rhombohedral Sn₄S₇Te (R3m, No. 160) by BLYP → hole mass (harmonic mean over directions) 1.030 m_e
monoclinic ZrTiBr₈ (P2, No. 3) by rVV10 → formation energy -1.59 eV per atom